Compound	System	Theory	Remark	Result
crystalline IrMo deposited on a-ZrO₂, interfacial oxygen 7 nm⁻²	-	r2SCAN meta-GGA	a learned potential made the glass; this method failed its lab check	effective work function 5.143 eV
CuZn(110) on Si2N2O(110) (sinoite structure)	-	r2SCAN+rVV10	this method failed its lab check	work of interfacial separation per unit area 1.68 J m⁻²; work of adhesion (lesser of the work of separation and twice the metal surface energy) 1.68 J m⁻²; angle of contact 88 deg
MoNi₃/AlN(0001) contact	-	r2SCAN meta-GGA	-	interface energy per unit area 2.67 J m⁻²
amorphous SiO2/largely crystalline HfO2 with an oxide layer of U, at 10.9×10¹⁴ cations/cm²	-	r2SCAN with HSE06's opening	a learned potential made the glass; this method failed its lab check	calculated band gap Eg of the slab 2.730 eV
Ba on AlN(000-1)	-	r2SCAN with HSE06 band edges	this method failed its lab check	electron Schottky barrier 3.45 eV; hole Schottky barrier 2.15 eV
Fm-3m NdS(100) on Pnma Ni2Si(100)	-	r2SCAN+rVV10	-	interface separation energy 2.23 J m⁻²; shortest nearest-neighbour distance across the interface 2.15 Å; contact potential difference Φ(film) − Φ(substrate) -2.13 eV
Au on 3C-SiC(110)	-	r2SCAN meta-GGA	-	interface energy per unit area 1.77 J m⁻²
cubic Ir(110)/cubic GaP(110)	-	r2SCAN+rVV10	this method failed a lab check: work of separation	interface separation energy 3.79 J m⁻²
HfTe₂/single-layer BiOCl	-	r2SCAN+rVV10	-	unrelaxed work of adhesion 0.206 J m⁻²; vertical separation dz at the interface 3.439 Å; contact work function 4.852 eV; E_vac(with sheet) − E_vac(without sheet) -0.013 eV
Ta₂Se/single-layer GaS	-	r2SCAN+rVV10	-	unrelaxed work of adhesion 0.290 J m⁻²; vertical separation dz at the interface 3.318 Å; contact work function 3.777 eV; E_vac(with sheet) − E_vac(without sheet) 0.140 eV
Rh₂Si/AlGaN₂(10-10) contact	-	r2SCAN meta-GGA	-	interface energy per unit area 1.54 J m⁻²
Ru₂Si/Si(001) contact, with segregated Pt	-	r2SCAN meta-GGA	-	interface energy per unit area -0.41 J m⁻²
rhombohedral Sb(01-15) on a fergusonite PrNbO₄(22-1) substrate	-	r2SCAN+rVV10 with HSE06 band edges	this method failed a lab check: a barrier's change between two metals on one substrate; 4f levels left out	electron Schottky barrier 1.79 eV; hole Schottky barrier 3.44 eV
Al₃Sc(111) on top of rock salt-structured NaF(001)	-	r2SCAN+rVV10	this method failed a lab check: a work of adhesion's change between two substrates	work of interfacial separation per unit area 0.41 J m⁻²; work of adhesion (lesser of the work of separation and twice the metal surface energy) 0.41 J m⁻²; angle of contact 137 deg
ZrNi/Ga₂AsP(001) contact	-	r2SCAN meta-GGA	-	interface energy per unit area -0.46 J m⁻²
cubic CoSi(100) on a tetragonal Ba₂HfS₄(001) substrate	-	r2SCAN+rVV10 with HSE06 band edges	this method failed a lab check: a barrier's change between two metals on one substrate	electron Schottky barrier -0.18 eV; hole Schottky barrier 1.80 eV
bcc Ta(110)/cubic InSb(110)	-	r2SCAN+rVV10	this method failed a lab check: work of separation	interface separation energy 2.37 J m⁻²
arsenic occupying germanium or silicon sites at the interface of silicon grown on (001)-oriented Si₀.₇₅Ge₀.₂₅	1.66×10¹⁴ cm⁻²	HSE06 hybrid DFT	the alloy is an ordered stand-in	dopant energy on the Ge sublattice deep inside Si₀.₇₅Ge₀.₂₅, relative to the primary interface site 0.00 eV; site energy when replacing germanium in the second atomic layer of Si₀.₇₅Ge₀.₂₅, with the main interface site taken as zero 0.01 eV; ΔE (substituting for Si in Si atomic layer 2, relative to the main interface site) 0.00 eV; energy difference ΔE for Si-site substitution in bulk-like Si, measured from the main interface site 0.01 eV
Fm-3m BaO(100) on R-3 BiI3(0001)	-	r2SCAN+rVV10	-	interface separation energy 0.33 J m⁻²; shortest nearest-neighbour distance across the interface 3.16 Å; interfacial dipole shift -0.97 eV
Co(0001)/single-layer PbI₂	-	r2SCAN+rVV10 with HSE06 band edges	the sheet didn't stay whole; this method failed a lab check: a barrier's change between two contacts, against spectra	hole Schottky barrier 2.013 eV
rock-salt HoAs(100)/tetragonal Mn₃Ga(001)	-	r2SCAN+rVV10	-	interface separation energy 1.84 J m⁻²; shortest nearest-neighbour distance across the interface 2.45 Å; contact potential difference Φ(film) − Φ(substrate) -0.23 eV
P21/c Ca3WO6(001) on Cmc21 SrBi2Ta2O9(100)	-	r2SCAN+rVV10 with HSE06 band edges	-	valence band lineup (film measured from the substrate) -0.15 eV; conduction band lineup (film measured from the substrate) 0.73 eV
ErZn₁₂/GaN(10-10) contact	-	r2SCAN with HSE06 band edges	this method failed its lab check; 4f levels left out	electron Schottky barrier 1.20 eV; hole Schottky barrier 1.95 eV
rock-salt HoS(100) on a tetragonal Ca₃BN₃(110) substrate	-	r2SCAN+rVV10 with HSE06 band edges	this method failed a lab check: a barrier's change between two metals on one substrate; 4f levels left out	electron Schottky barrier -0.12 eV; hole Schottky barrier 1.42 eV